Computed values

| formula | symmetry | system | method | remark | result |
|---|---|---|---|---|---|
| zincblende GaAs | - | S_As-v_Ga, charge -1, spin 1/2, about Cs symmetry | HSE06 | - | spin population summed over all As atoms 0.85 electrons; spin population summed over all Ga atoms 0.15 electrons; spin population summed over all S atoms 0.00 electrons |
| wurtzite AlN | - | Ta_Al, net spin 2 μB at charge 0 and 3 μB at charge -1 | DD-r2SCAN | such values missed their lab check | E_abs for electron photoemission to the conduction band from q = -1 (vertical) 2.20 eV; vertical emission energy for radiative capture of a hole by the defect in charge state -1 4.45 eV; E_abs for hole photoemission to the valence band from q = 0 (vertical) 6.64 eV |
| first intermediate in the aqueous cleavage of the Si-O bond of Si(NH2)3-OSiH3 (a cluster model of silicon oxynitride) by HF with H3PO4 | - | 3 further explicit waters, etchant at 1 mol/L, its parts already together, associative path; at this point: adduct | B3LYP-D4/C-PCM | - | Si–O(leaving group) distance 1.654 Å; silicon–fluorine distance in the new bond 1.735 Å; angle between the newly formed bond and the leaving-group bond 93 ° |
| one Na atom on free-standing graphene with a single C vacancy under 2% biaxial tensile strain | - | - | HSE06+rVV10 on r2SCAN+rVV10 geometries | the same calculation in r2SCAN+rVV10 missed its lab check | ΔE at the most stable site, relative to an adatom on the defect-free sheet -1.34 eV |
| Mn substituting for one Ru atom at a depth of 2.3 Å in Ru(10-11) | - | - | RPBE on rescaled rev-vdW-DF2 geometries | the same calculation in rev-vdW-DF2 missed its lab check on pure metals | substitutional incorporation energy of an isolated Mn atom, with the displaced Ru placed in solid Ru -3.32 eV; segregation energy relative to the equivalent site 4.4 Å below the surface (negative if this site is favored) -0.11 eV |
| V-doped 4H-SiC (P6₃mc, 1.3×10²¹ cm⁻³, 2.78% of C sites substituted) | - | periodic array of neutral dopants, site beside 4 Si (hexagonal), at the undoped r2SCAN lattice, site symmetry m, no spin-orbit coupling | r2SCAN | not checked against measurements; another form is close in energy, and other methods may prefer it | energy shift upon doping of the lowest majority-spin level of the split conduction band minimum -0.137 eV; spectral weight of the lowest level arising from conduction-band-edge splitting in the majority-spin channel 65 %; shift ΔE of the second-lowest CBM-derived majority-spin level upon doping 0.256 eV; SW of the second-lowest conduction-band-edge sublevel, majority spin 18 % |
| rhombohedral LaAlO3 | R-3c | interstitial As | r2SCAN | - | nearest-neighbour As–O distance, charge state +3 1.84 Å; nearest-neighbour As–O distance, charge state +1 2.04 Å; nearest-neighbour As–O distance, charge state -1 1.82 Å |
| polar orthorhombic (Pca21) HfO2 with Gd on 6.25% of the cation sites and compensating vacancies on 1.56% of the O sites | - | clamped to the polar phase's (001) plane at -3% biaxial strain, in its own lowest orientation, one quasi-random Hf30Gd2O63 cell | r2SCAN+rVV10 | not checked against measurements | shortest pseudocubic lattice parameter 4.885 Å; intermediate pseudocubic lattice parameter 5.093 Å; longest edge of the pseudocubic cell 5.310 Å |
| beta-Si3N4 | P63/m | Se on N's site, charge +2, spin 1/2, on the N site with 3 Si at a mean 1.73 Å, about C3h symmetry, nucleus: Se with 3 Si at 2.25 Å, part of the defect and with the most spin | r2SCAN on HSE06 geometries | - | atomic spin population (Voronoi partitioning) 0.493 electrons |
| heavily doped BAs (F-43m) with 1.56% substitution of B by Si ([Si] = 5.7×10²⁰ cm⁻³) | - | periodic array of neutral dopants, at the undoped r2SCAN lattice, no spin-orbit coupling | r2SCAN | not checked against measurements | EV(doped) − EV(undoped) with the host cores aligned -0.026 eV; unfolded spectral weight of the valence band maximum 100 %; Si contribution to the valence band maximum 0.5 %; host-core-aligned shift of the conduction band minimum (CBM) with doping -0.069 eV; unfolded spectral weight of the conduction band minimum 99 %; Si contribution to the conduction band minimum 2.6 % |
| Mo | Im-3m | rhodium atoms randomly occupying molybdenum lattice sites, 3.0 per 100 lattice sites | PBEsol | - | electronic density of states at the Fermi energy, N(EF) 0.68 states/(eV atom) |
| freestanding (010)-oriented HfO2 thin film 4 cation layers thick, cut from the ferroelectric orthorhombic Pca2_1 phase | - | polar axis c, with 2 × (O replaced by 2 F) on each face per 26 Å² cell | one-shot HSE06 on r2SCAN+rVV10 orbitals and geometries | not checked against measurements; it may have no barrier to the lower form; only metastable | surface energy (mean of both faces, relative to the crystal and free HF and H2O at 0 K) -0.93 J/m²; relative energy (references: monoclinic P21/c bulk, free HF and free H2O, 0 K) -307.9 meV per cation |
| Ni at the Σ3 (112)[1-10] symmetric tilt grain boundary in fcc Rh | - | substituting for Rh 1.4 Å from the boundary plane, one solute atom per 0.71 nm² | r2SCAN | this method missed its lab check | energy of the segregated solute minus that of the solute on a substitutional site in bulk Rh -0.13 eV |
| zincite (ZnO) | - | Cu_Zn-S_O, charge +2, spin 1/2, about C1 symmetry, nucleus: S with 1 O at 1.65 Å, 1 Cu at 2.18 Å and 2 Zn at 2.38 to 2.41 Å, part of the defect, 2.18 Å from the atom with the most spin | DD-PBE0 on HSE06 geometries | - | ³³S quadrupolar coupling constant CQ -45.8 MHz; atomic spin population (Voronoi partitioning) 0.189 electrons |
| HfZrO4 | Pc | N_O-Sc_Hf, polar orthorhombic phase, Hf and Zr in alternate (001) planes, charge +3, spin 1/2, on the O site with 2 Hf and 1 Zr at a mean 2.11 Å, about C1 symmetry, nucleus: Hf with 6 O at 2.05 to 2.23 Å and 1 N at 2.30 Å, 2.3 Å from the atom with the most spin | DD-PBE0 on HSE06 geometries | - | atomic spin population (Voronoi partitioning) 0.003 electrons |
| GaF3(s) | R-3c | etch reaction GaF3(s) + 2 Htfac(g) → GaF(tfac)2(g) + 2 HF(g) (tfac = trifluoroacetylacetonate) | ωB97M-V//r2SCAN+rVV10 | only r2SCAN+rVV10 has a lab check's verdict | overall energy of reaction per atom etched 1.61 eV |
| amorphous oxide of Ga and Zn in the atomic ratio 5:1 | - | O vacancy with one H 2.2 Å away (charge 0; as H on metal; the missing O was bonded to 2 Ga and 1 Zn; the metals nearest to the vacant site are Ga at 1.8 Å, Ga at 2.0 Å, Zn at 2.4 Å, Ga at 3.1 Å and Ga at 3.1 Å) | HSE06 on r2SCAN geometries | not checked against measurements; a learned potential made the glass; this form is never the stable one in HSE06 | standard deviation σ of the entire In, Ga and H hyperfine pattern in ESR 44.5 mT; overall ESR hyperfine broadening from In, Ga and H nuclei (standard deviation σ, single dominant nucleus excluded) 21.4 mT; participation ratio (PR) of the spin density as a fraction of a roughly 170-atom cell 0.042 |
| lone aluminum adatom at a B step on Al(111) whose edge has magnesium in every second site | - | - | RPBE | the added element's arrangement is assumed | relative energy of the lower-edge step site (terrace = 0) -0.498 eV |
| alpha-quartz SiO2 | P3221 | S_O-v_Si, charge -1, spin 1/2, about C1 symmetry, nucleus: O with 2 Si at 1.61 to 1.80 Å, part of the defect, 2.74 Å from the atom with the most spin | r2SCAN on HSE06 geometries | this charge is never the stable one; in a test radical the isotropic part was over 25% off the all-electron value | isotropic hyperfine interaction with the oxygen-17 nucleus 2.44 MHz; ¹⁷O anisotropic hfi parameter (A∥ − a)/2 -0.80 MHz |
| pristine α-Al2O3(1-102) | - | ordered monolayer of the thiol C12H26S (R-SH → RS* + H*, R = dodecyl, H* on a surface anion), 2.74 molecules per nm², 2 per cell | rev-vdW-DF2 | this kind of calculation missed its lab check; such changes were mostly too negative | ΔΦ (vacuum level shift, no band bending) 0.16 eV |
| Si2N2O | Cmc21 | Al_Si-P_Si, charge -1, spin 1/2, about C1 symmetry, nucleus: Si with 1 O at 1.62 Å and 3 N at 1.70 to 1.72 Å, 3.03 Å from the atom with the most spin | PBEsol on HSE06 geometries | this charge is never the stable one | atomic spin population (Voronoi partitioning) 0.014 electrons |
| amorphous phase of In-Ga-Zn-O with 5:1:6 cation stoichiometry | - | O atom (bonded to 1 In, 1 Ga and 2 Zn; 3.09 Å from the defect) at an O vacancy (charge +2; the missing O was bonded to 4 Zn; nearest metals Zn at 2.0 Å, Zn at 2.1 Å, Zn at 2.1 Å, Zn at 2.3 Å and Ga at 3.3 Å) | r2SCAN | not checked against measurements; a learned potential made the glass; without the cell's charged background, about 0.2 eV higher per unit of positive charge; with the core hole its sign may differ | initial-state contribution to the O 1s binding energy shift from the average over O atoms in the defect-free film 0.31 eV; initial-state contribution to the O 1s binding energy shift, referenced to the same atom with no defect present -0.14 eV |
| hydroxylated m-ZrO2(-111) slab with 4.5 bridge-bonded OH per nm² of surface | - | surface Zr atom (bonded to 6 O, and to Cl of the adsorbate; 1.6 Å below the adsorbate-free surface's top heavy atom) beside the adsorbed product of the step O-H* + TaCl5 → O-TaCl4* + HCl, coverage 0.75 per nm² | r2SCAN ΔSCF on r2SCAN+rVV10 geometries | its lab check passed, but had no case like this; the product may have lower forms; less sure for a transition metal in a compound | Zr 3d5/2 relative binding energy (substrate line set to zero) -0.20 eV; Zr 3d5/2 CLS in the initial-state approximation, relative to the substrate peak -0.27 eV; core-hole screening contribution to the Zr 3d5/2 BE shift relative to the substrate signal 0.07 eV |
| Ti5Si3 | P63/mcm | interstitial In | optB86b-vdW on r2SCAN geometries | not checked against measurements; it pushes an atom of Si off its site | solution energy of In relative to bulk In 1.65 eV |
| rutile SnO2 | - | Co_Sn, in its lowest form at each charge | DD-r2SCAN | the supercell may bias an open shell's anisotropy; not checked against measurements | rate of change of formation energy with (001) in-plane biaxial tensile strain at charge 0 158 meV/%; formation energy change per unit tensile strain under [100] uniaxial stress, defect charge 0 32 meV/% |
| alpha-GaN | - | Ca_Ga-Li_Ga, charge -2, spin 1/2, about Cs symmetry, nucleus: N with 4 Ga at 1.93 to 1.97 Å, 2.91 Å from the atom with the most spin, mean of 2 alike | HSE06 | - | isotropic part of the nitrogen-14 hyperfine tensor 3.47 MHz; axial part b of the ¹⁴N hyperfine interaction (A∥ = a_iso + 2b) 1.78 MHz; CQ(¹⁴N) 0.26 MHz; EFG asymmetry parameter η 0.58; atomic spin population (Voronoi partitioning) 0.030 electrons; s-projected spin magnetization within the atom's PAW sphere 0.002 electrons |
| reaction Hf(MeCp)(NH2)* → Hf(MeCp)* + NH2* on Hf/N-terminated HfN(100) | - | - | harmonic transition-state theory on rev-vdW-DF2 | this method missed its lab check on barriers | log10(kf/s⁻¹) at 200 °C -3.0; log10(kf/s⁻¹) at 300 °C -0.2; log10(kf/s⁻¹) at 400 °C 1.8; log10 of the backward rate constant in site⁻¹ s⁻¹ at 300 °C and unit coverages 10.7 |
| unsupported 6-cation-layer slab model of the rutile (P42/mnm) GeO2 (110) surface | - | 2×1 cell, bare, doped with 1 Hf for Ge per 36 Å² cell, dopants in the outermost cation layer | r2SCAN+rVV10 | not checked against measurements | mean effective coordination number (ECoN) of Hf 5.4; avg. bond length (Hf) 2.002 Å; mean QTAIM charge of Hf 2.58 e; mean change of the bond vectors well away from the dopants 0.00 Å |
| A-type La2O3 | - | Hf_La-v_O, charge -2, spin 3/2, on the O site with 4 La at a mean 2.39 Å, about C3v symmetry, nucleus: La with 7 O at 2.36 to 2.80 Å, 3.69 Å from the atom with the most spin | DD-PBE0 on HSE06 geometries | the ground state is unsure | atomic spin population (Voronoi partitioning) 0.149 electrons |
| Ir(EtCp)(cod) adsorbed on Ir(211) precovered with 7.7 NH per nm² | - | 1.82 nm² cell, cod: 1,5-cyclooctadiene | rev-vdW-DF2 | an adsorbed state may be short-lived | largest C-C bond length inside the adsorbate 1.54 Å; length of the longest Ir-C bond within the adsorbed species 2.30 Å |
| monoclinic (P21/c) ZrO2 with Mg on 6.25% of the cation sites and W on 6.25% of the cation sites | - | stress-free, one quasi-random Zr28Mg2W2O64 cell | HSE06 | not checked against measurements | shortest pseudocubic lattice parameter 5.130 Å; intermediate pseudocubic lattice parameter 5.169 Å; longest edge of the pseudocubic cell 5.311 Å |
| NbAs | I41md | freestanding 0.69-nm-thick (100)-oriented thin film, 4 atomic layers, with 2.4 O atoms/nm² adsorbed in an ordered layer on the top face, 300 K, current along [001] | PBEsol on rescaled r2SCAN geometries | not checked against measurements; a slightly lower magnetic state may exist; for the clean film: a slightly lower magnetic state may exist | ballistic conductance ratio G/G_clean (same crystallographic direction) 0.628 |